DFT results

r2SCAN run on BaSrAu4, (100) film, about 7 Å thick ({11-20} on the underlying hexagonal axes), with Ni for the outermost Au (remark: doubtful) finished: work function Φ = 3.1 eV
r2SCAN run on BaRu2Ge2 in Fddd, (010) surface, 10.5 Å film finished: work function Φ = 3.8 eV